Computed values

Cu substituting for Ru at the Σ5 (210)[001] symmetric tilt grain boundary in CsCl-type RuAl, 0.84 solute atoms per nm²
functional: DFT (r2SCAN)
remark: the solute's site lies off the boundary plane
closest Cu-Al approach: 2.34 Å
closest Cu-Ru approach: 2.55 Å
GB expansion along the plane normal, referenced to the clean GB: -0.03 Å